DFT results

Crystal	Case	Theory	Remark	Singlet–triplet splitting E(S) − E(T) [kJ/mol]
gaseous IrO(Me-amd)(CO)	Me-amd: N,N'-dimethylacetamidinate	r2SCAN-D4//ωB97X-D3(BJ)	the singlet is spin-contaminated, so the true gap may be twice this; strong spin-orbit coupling is left out	24.4
gaseous Mo(C2H5)2Cl2	-	r2SCAN-D4//ωB97X-D3(BJ)	the singlet is spin-contaminated, so the true gap may be twice this	45.8
gaseous Mo(CH3)Br3	-	r2SCAN-D4//ωB97X-D3(BJ)	the singlet is spin-contaminated, so the true gap may be twice this	44.8
gaseous RhCl2F	-	ωB97M-V//ωB97X-D3(BJ)	-	15.2
gaseous Co(cyclo[C(CH2CH2)CHCHCHCH])(EtCp)	-	ωB97M-V//ωB97X-D3(BJ)	a species has a lower, rearranged form	8.6
gaseous Rh(N(CH3)2)Cl2	-	r2SCAN-D4//ωB97X-D3(BJ)	a ground state's spin is unsure	-4.3
gaseous RuHCl4I	-	PW6B95-D3(BJ)//ωB97X-V	the singlet is spin-contaminated, so the true gap may be twice this; spin-contaminated; a species has a lower, rearranged form	48.4